DFT results

* GeBi<sub>2</sub>Sb<sub>2</sub>S<sub>7</sub> (space group P3m1): rev-vdW-DF2 m<sub>h</sub>* (harmonic average over directions) 0.418 m0
* Ba<sub>2</sub>CdZnO<sub>2</sub>S<sub>2</sub> (space group P3m1): rVV10 (remark: doubtful) m<sub>h</sub>* (harmonic average over directions) 0.571 m0
* Cs<sub>4</sub>RbCuSb<sub>2</sub> (space group R-3m), uniaxially strained by +2% along [1-100]: DFT-r2SCAN (remark: doubtful) m<sub>h</sub>* (harmonic average over directions) 0.956 m0
* Pb<sub>4</sub>Zn<sub>2</sub>Se<sub>3</sub>Te<sub>3</sub> (space group C2/m): DFT (LDA) (remark: doubtful) m<sub>h</sub>* (harmonic average over directions) 0.227 m0
* K<sub>2</sub>CdSiTe<sub>4</sub> (space group Fmm2): DFT (LDA) m<sub>h</sub>* (harmonic average over directions) 0.595 m0
* Cd3P2O8 (space group P-1): DFT-PBEsol m<sub>h</sub>* (harmonic average over directions) 1.556 m0, shear modulus (VRH average) 22.03 GPa, Hill-averaged Young's modulus 59.73 GPa, Hill-averaged Poisson ratio 0.356, v<sub>L</sub> (polycrystal) 4.394 km s⁻¹
* CuGa4AlTe8 (space group P-42m): DFT (LDA) (remark: doubtful: the gap is so narrow that the bands may be inverted) m<sub>h</sub>* (harmonic average over directions) 0.738 m0
* Bi2GeN2O2 (space group P-3m1): SCAN m<sub>h</sub>* (harmonic average over directions) 1.002 m0, median energy of optical transitions 4.388 eV
* C<sub>13</sub>H<sub>12</sub>N<sub>2</sub>O<sub>2</sub> (space group P-1), biaxially strained by +2.4% in the (001) plane: DFT (LDA) m<sub>h</sub>* (harmonic average over directions) 5.504 m0
* Mg2Al2Se5 (space group P-3m1): TM m<sub>h</sub>* (harmonic average over directions) 0.685 m0
* cadmium sulfide (space group R-3m): r2SCAN+D3(BJ) m<sub>h</sub>* (harmonic average over directions) 0.581 m0, shear modulus (VRH average) 9.71 GPa, Hill-averaged Young's modulus 26.60 GPa, C<sub>11</sub> 95.43 GPa, C<sub>12</sub> 56.91 GPa [experimental value: CdS (P63mc): hole mass = 0.8 m_e (density-of-states); CdS (hexagonal, P63mc): shear modulus = 15 GPa (293 K, polycrystal average from single-crystal data), Young's modulus = 42 GPa (polycrystal, 293 K)]
* Hg<sub>2</sub>Zn<sub>4</sub>S<sub>3</sub>Se<sub>3</sub> (space group P3m1): DFT-PBEsol m<sub>h</sub>* (harmonic average over directions) 0.181 m0
* cinnabar-type mercury selenide, under 2 GPa: rev-vdW-DF2 m<sub>h</sub>* (harmonic average over directions) 0.749 m0 [experimental value: HgSe (zinc blende, F-43m) at ambient pressure: hole mass = 0.78 m_e]
* La<sub>6</sub>UO<sub>12</sub> (space group R-3), biaxially strained by +0.5% in the (0001) plane: DFT-r2SCAN m<sub>h</sub>* (harmonic average over directions) 3.295 m0, strain energy E<sub>s</sub> 0.602 meV/atom, mean in-plane normal stress in the tension-positive convention 1.168 GPa
* SbGa<sub>3</sub>Se<sub>6</sub> (space group P2<sub>1</sub>/m): rev-vdW-DF2 m<sub>h</sub>* (harmonic average over directions) 0.539 m0
* Ag<sub>6</sub>AsPS<sub>6</sub> (space group R3), under 0.5 GPa: DFT-PBEsol m<sub>h</sub>* (harmonic average over directions) 0.487 m0